DFT results

| Compound | Space group | Functional | Remark | Mixing energy relative to Ba2SnTe3 and Sr2SnTe3 in the C2/c structure [meV atom⁻¹] |
|---|---|---|---|---|
| Ba3Sn2SrTe6 | P1 | DFT-r2SCAN | doubtful: the cells may differ in a second way, such as a distortion that only some of them made, so their differences needn't come from the stated change | 1.454 |